individual Ag atom on free-standing graphene with a pore-6 defect (six atoms of one ring removed) and 6 O substitutionals on the rim sites; rev-vdW-DF2 on r²SCAN+rVV10 geometries (remark: not checked against measurements); energy barrier for passing through the monolayer from the landing site 0.17 eV
lone chromium atom on a free-standing one-layer h-BN membrane with a 21.8° pentagon/heptagon tilt grain boundary of the B-B bonded type; r²SCAN+rVV10 (remark: not checked against measurements; assumes that the spin changes freely); through-sheet diffusion barrier from above, starting at the landing site 2.96 eV; crossing barrier from the lower face to the upper face, with the landed adatom as initial state 2.83 eV
Ru on free-standing 1L h-BN with a V_B under +2% biaxial strain (tensile); RPBE on r²SCAN+rVV10 geometries (remark: not checked against measurements; leaving the opening costs more); energy barrier for passing through the monolayer from the landing site 1.78 eV
one W atom on free-standing monolayer 1H-MoS2 with two neighbouring empty S columns; r²SCAN+rVV10 (remark: not checked against measurements; leaving the opening costs more); energy barrier for passing through the monolayer from the landing site 1.74 eV; permeation barrier across the sheet, referenced to the lowest-energy site 2.09 eV